Computed values

r2SCAN predicts that Ba2AgRhO6 in I4/m has a magnetic polarization J of 0.27 T and a spin polarization P at the Fermi energy of 27 %.

r2SCAN predicts that VRuIrGa in F-43m, No. 216 has a magnetic polarization J of 0.22 T and a spin polarization P at the Fermi energy of 98 %.